Simulation summary

PdNb2Se3S3, 2D sheet; PW91 (remark: doubtful: it includes the strain energy of another functional's geometry); energy of mixing from PdNb2S6 and PdNb2Se6 as such sheets: -2.526 meV/atom